Simulation summary

La<sub>2</sub>Ru<sub>3</sub>Sn in R-3m, #166 was studied in DFT-PBEsol, where its magnetization M equals 0.00 μ_B/atom.
zinc-blende GeSi in F-43m was studied in DFT (r2SCAN), where its magnetization M equals 0.00 μ_B/atom.